Computed values

compound  space group  system  theory  remark  principal component of A(¹⁷O) with the smallest absolute value [MHz]  principal component of A(¹⁷O) with the second-largest magnitude [MHz]  ¹⁷O A-tensor eigenvalue of largest magnitude [MHz]  core contribution to the ¹⁷O Fermi contact term [MHz]
monoclinic ZrO2  P21/c  vacancy of O, charge +1, spin 1/2, on the O site with 3 Zr at a mean 2.09 Å, about C1 symmetry, nucleus: O with 3 Zr at 2.06 to 2.12 Å, 3.63 Å from the atom with the most spin  HSE06  -  -5.27  -5.39  -13.6  1.97
sapphire (aluminum oxide)  -  Mg replacing Al, charge +1, spin 1, about C1 symmetry, nucleus: O with 3 Al at 1.86 to 2.04 Å, 6.18 Å from the atom with the most spin  HSE06  -  29.6  29.9  -127  44.1
monoclinic HfO2  P21/c  interstitial Fe, charge +3, spin 3/2, about Ci symmetry, nucleus: O with 4 Hf at 2.16 to 2.28 Å, 2.58 Å from the atom with the most spin, mean of 2 alike  HSE06  -  -2.97  -3.02  -9.18  1.25
IGZO  P2/m  N replacing O neighboring antisite Zn on the Ga sublattice, Ga and Zn ordered in rows, charge +1, spin 1/2, on the O site with 2 Ga and 2 Zn at a mean 1.99 Å, about Cs symmetry, nucleus: O with 1 N at 1.35 Å and 1 In at 2.14 Å, 1.35 Å from the atom with the most spin  HSE06  this charge is never the stable one  23.1  26.2  -152  48.9
α-quartz SiO2  P3221  C on Si's site next to a vacancy of O, charge +1, spin 1/2, about C1 symmetry, nucleus: O with 2 Si at 1.62 Å, 1.62 Å from the atom with the most spin, the lower in isotropic coupling's size of 2 such  HSE06  this charge is never the stable one  -79.8  -80.8  -102  3.91
cubic yttria  Ia$\bar{3}$  Y vacancy, charge +1, spin 1, on the Y site with 6 O at a mean 2.28 Å, about C1 symmetry, nucleus: O with 3 Y at 2.15 to 2.26 Å, 3.29 Å from the atom with the most spin  HSE06  the state is in doubt  0.22  0.50  -4.76  1.46
B1 magnesium oxide  -  interstitial H atom, charge 0, spin 1/2, about Td symmetry, nucleus: O with 1 H at 1.93 Å and 6 Mg at 2.06 to 2.19 Å, 1.93 Å from the atom with the most spin, mean of 4 alike  HSE06  this charge is never the stable one  -67.0  -67.0  -124  14.9
Si2N2O  Cmc21  Al on Si's site next to a vacancy of N, charge -1, spin 1/2, about C1 symmetry, nucleus: O with 2 Si at 1.62 to 1.65 Å, 1.65 Å from the atom with the most spin  HSE06  -  -20.1  -20.8  -38.2  4.15
rutile titanium dioxide  P4$_2$/mnm  W replacing Ti, charge +1, spin 1/2, about D2h symmetry, nucleus: O with 3 Ti at 1.94 to 1.96 Å, 5.44 Å from the atom with the most spin, mean of 4 alike  HSE06  -  -2.27  -2.51  -2.64  -0.30
wurtzite ZnO  P63mc  Sn on Zn's site, charge +1, spin 1/2, about C3v symmetry, nucleus: O with 4 Zn at 1.97 to 2.02 Å, 3.17 Å from the atom with the most spin  HSE06  probably depends on the cell's size  -29.4  -29.4  -33.9  0.39
hafnium silicate  I4$_1$/amd  N replacing O neighboring an interstitial H atom, charge +1, spin 1/2, about C1 symmetry, nucleus: O with 1 Si at 1.63 Å and 2 Hf at 2.14 to 2.30 Å, 2.5 Å from the atom with the most spin  HSE06  this charge is never the stable one  -6.09  -6.61  -51.5  12.4
bixbyite indium(III) oxide  -  Fe replacing In, charge +2, spin 3/2, on the In site with 6 O at a mean 2.18 Å, about S6 symmetry, nucleus: O with 1 Fe at 1.91 Å and 3 In at 2.25 to 2.33 Å, 1.91 Å from the atom with the most spin, mean of 6 alike  HSE06  -  6.08  -11.5  -12.8  -2.53
α-quartz germania  P3$_1$21  N replacing O, charge 0, spin 1/2, about C1 symmetry, nucleus: O with 2 Ge at 1.74 to 1.75 Å, 3.29 Å from the atom with the most spin  HSE06  -  -2.14  -2.15  -5.24  0.58
beta-Ga2O3  C2/m  Mg on Ga's site, charge 0, spin 1/2, on the Ga site with 6 O at a mean 2.00 Å, about C1 symmetry, nucleus: O with 2 Ga at 1.92 to 2.09 Å and 1 Mg at 2.15 Å, with the most spin  HSE06  -  75.9  78.3  -311  110
HfZrO4  Pc  N on O's site, polar orthorhombic phase, Hf and Zr in alternate (001) planes, charge 0, spin 1/2, on the O site with 2 Hf and 1 Zr at a mean 2.11 Å, about C1 symmetry, nucleus: O with 2 Hf at 2.04 to 2.16 Å and 1 Zr at 2.15 Å, 2.67 Å from the atom with the most spin  HSE06  this charge is never the stable one  -7.53  -7.59  -30.1  6.07